Calculated properties

cubic InP(111)A with a rhombohedral RbTbS2(0001) overlayer, coincidence cell 3 by r²SCAN+rVV10 with HSE06 band edges (remark: 4f levels left out) -> valence offset (film less substrate) 0.878 eV, conduction offset (film less substrate) 2.62 eV
rhombohedral RbLuSe2(0001) with a rhombohedral CrI3(0001) overlayer by r²SCAN+rVV10 with HSE06 band edges -> valence offset (film less substrate) -0.918 eV, conduction offset (film less substrate) -2.09 eV